Computed values

When the reaction Ru(EtCp)* + H2 → RuH(EtCp)* + H* (with that H on an atom that held the fragment) on TiN(111), with a full layer of O in the places of the next N, and H on one O in three, carrying the product of O-H* + Ru(EtCp)2 → O-Ru(EtCp)* + EtCpH (0.93 nm² periodic slab, gas held at 10 Pa) is calculated with transition-state theory on r2SCAN+rVV10 (remark: not checked against measurements; the precursor's own reaction is doubtful; the product can fall back, so it assumes a further step that takes 1 s; the reference surface relaxed to a lower form), the log₁₀ of the net reaction rate per surface site (s⁻¹) at 150 °C, side reactions ignored is -15.6, the log₁₀ of the net reaction rate per surface site (s⁻¹) at 250 °C, side reactions ignored is -14.7, the log₁₀ of the net reaction rate per surface site (s⁻¹) at 350 °C, side reactions ignored is -14.1 and the log₁₀ of the net reaction rate per surface site (s⁻¹) at 450 °C, side reactions ignored is -13.6. When the reaction O-[C5H13O2Si]* + Hf(NEtMe)4 → O-Hf(NEtMe)3* + [C5H13O2Si]NEtMe* (Hf(NEtMe)4 = tetrakis(ethylmethylamido)hafnium) at a full inhibitor layer of trimethoxy(propyl)silane (bound by Si(nPr)(OMe)3 + H* → SiC5H13O2* + CH4O; 2.5 per nm²), less one molecule per cell, on a-HfO₂ with a surface OH coverage of 6.7 per nm² (1.19 nm² periodic slab, gas held at 10 Pa) is calculated with transition-state theory on HSE06-D3(BJ)//r2SCAN+rVV10 (remark: not checked against measurements; a by-product's leaving isn't counted; an unconfirmed saddle; crowded by its periodic images; one patch of a glass that a learned potential made; other bonds change too; the product can fall back, so it assumes a further step that takes 1 s; with estimated vibrations), the log₁₀ of the net reaction rate per surface site (s⁻¹) at 250 °C, side reactions ignored is -16.9 and the log₁₀ of the net reaction rate per surface site (s⁻¹) at 350 °C, side reactions ignored is -17.1.